Tl2NaSmCl6 [Fm-3m] | SCAN+rVV10 | density of states within about 0.2 eV of the Fermi level: 0.895 states/eV per atom | spin polarisation near the Fermi level: 100 % | largest spin moment on one atom: 5.058 μB
Mg3Au2Zn [Cmmm], -3% uniaxial strain along [010], other dimensions held | r2SCAN | energy relative to the unstrained cell: 7.600 meV/atom | uniaxial stress, positive in tension: -4.592 GPa
Mg3PN3 [P63/mmc, no. 194] | PET-OMat-S (machine-learned potential) (remark: without LO-TO splitting) | highest zone-center phonon: 971 cm-1
CaMgPH [P63mc, no. 186] | HSE06 (remark: doubtful: it includes the strain energy of another functional's geometry) | formation energy: -0.9 eV/atom
TiPdNi2Ge2 [P4mm] | PBEsol | volume: 14 Å³/atom
MoPt3NiSi7 [Pmm2, no. 25] | optPBE-vdW | formation energy: -0.2 eV/atom
Ca2MnSbO6 [C2/m, no. 12], under +1.2% shear between [001] and [010] | HSE06 (remark: not the ground state) | electron effective mass: 1.31 m_e
Sr9Cd4Bi9 [Pbam] | HSE06 | density of states within about 0.4 eV of the Fermi level: 0.240 states/eV per atom
ScPt6Cd [P4/mmm, no. 123] | HSEsol | density of states within about 0.2 eV of the Fermi level: 0.629 states/eV per atom | shear modulus (Hill average): 83.37 GPa | Young's modulus (Hill average): 223.6 GPa | elastic constant C11: 316.8 GPa | elastic constant C12: 192.8 GPa | elastic constant C13: 195.5 GPa
γ-ZrH, +0.8% equibiaxial strain in (001) | LDA (remark: doubtful) | density of states within about 0.2 eV of the Fermi level: 0.553 states/eV per atom | mean Fermi velocity: 3.226 10⁵ m/s
β-Zn2V2O7 [C2/m], +5.4% shear strain between [010] and [100] | PBEsol (remark: doubtful: it relaxed to a cell whose proportions differ from the given one's by over 8%) | hole mass (harmonic mean over directions): 2.435 m_e | energy relative to the unstrained cell: 2.442 meV/atom | shear stress: 1.225 GPa
YSc2Pd3 [P4/mmm, no. 123] | vdW-DF-C09 | density of states within about 0.2 eV of the Fermi level: 0.688 states/eV per atom
YAu2Ga2 [P4/nmm, no. 129] | LDA | theoretical band gap: 0.0 eV
C12H4F4Cl2O2 [P-1, no. 2], external pressure of 4 GPa | r²SCAN+D3(BJ) | volume: 10 Å³/atom
TaMnNi6 [P4/mmm] | rVV10 | elastic constant C13: 154.3 GPa | elastic constant C33: 278.2 GPa | elastic constant C44: 126.2 GPa | largest spin moment on one atom: 3.484 μB | magnetocrystalline anisotropy (positive for an easy axis): -0.004 meV/atom | magnetocrystalline anisotropy per volume (positive for an easy axis): -0.048 MJ/m³
Cs2LiNF6 [Fm-3m, no. 225] | EV93 (remark: doubtful) | hole mass (harmonic mean over directions): 4.470 m_e